Computed values

Formula	Case	Theory	Remark	Lowest segregation energy, referenced to a substitutional site in bulk Al3Sc (negative values favour segregation) [eV]
Ti at the Sc site in the (111)-oriented Al3Sc/TiN coincidence-lattice interface with N-terminated TiN	solute coverage 1 atom per 0.87 nm², 1:4 coincidence cell, 0° rotation, TiN strained -3.4% and -3.4%	PBEsol	not checked against measurements; an idealized interface, with no sites tried inside the TiN	-0.07
substitutional W on the Sc sublattice at the L12 Al3Sc Σ11[1-10](113) STGB	solute coverage of one atom per 1.11 nm²	RPBE	not checked against measurements	-0.80